Calculated properties

## antipolar orthorhombic (Pbca) ZrO2 with Ba on 6.25% of the cation sites and compensating vacancies on 3.12% of the O sites, clamped to the polar phase's (001) plane at -2% biaxial strain, in its own lowest orientation, one quasi-random Zr30Ba2O62 cell
r2SCAN+rVV10 results
remark: not checked against measurements
shortest edge of the pseudocubic cell: 4.955 Å
middle edge of the pseudocubic cell: 5.209 Å
longest edge of the pseudocubic cell: 5.316 Å